DFT results

Crystal & Symmetry & Case & Functional & Remark & Total spin magnetic moment of the cell [μB] & Largest single-site spin moment (m$_{max}$) [μB] \\
\hline
Sb$_2$Ge$_3$O$_9$ & - & aluminum atom occupying a germanium lattice site ($\mathrm{Al_{Ge}}$) in a sheet, 1/6 substitution & PBEsol & - & 1 & 0.187 \\
TaNbO$_5$ & Pmc2$_1$, No. 26 & molybdenum atom occupying a tantalum lattice site ($\mathrm{Mo_{Ta}}$), 1/4 substitution & PBEsol & - & 0.940 & 0.512 \\
ZnGeN2 & R3m & neutral N interstitial, 28-atom cell & PBEsol & doubtful: the moment doesn't fit the electron count, so bands are partly filled on this k-mesh & 0.557 & 0.109 \\
GeSi5N8 & R-3m & neutral N vacancy (next to 4 Si), 28-atom cell & PBE & doubtful: the moment doesn't fit the electron count, so bands are partly filled on this k-mesh & 0.618 & 0.058 \\
Hf$_3$SSe$_5$ & P3m1, No. 156 & neutral vacancy on the selenium sublattice ($\mathrm{V_{Se}}$) (site 4 of 5), supercell of 36 atoms & PBE & doubtful: the moment doesn't fit the electron count, so bands are partly filled on this k-mesh & 1.747 & 0.524 \\
CuAlSi2O6 & C2/c & Ge substituting for Al, 1 in 4 & AM05 & - & 1 & 0.383 \\
Hf$_2$ZrTiO$_8$ & P-42m, No. 111 & yttrium atom occupying a hafnium lattice site ($\mathrm{Y_{Hf}}$), 1/4 substitution & PBEsol & - & 0.999 & 0.082 \\
Cd$_2$SnGeO$_6$ & R3, No. 146 & neutral vacancy on the cadmium sublattice ($\mathrm{V_{Cd}}$) (site 2 of 2), supercell of 40 atoms & r²SCAN & - & 1.993 & 0.256 \\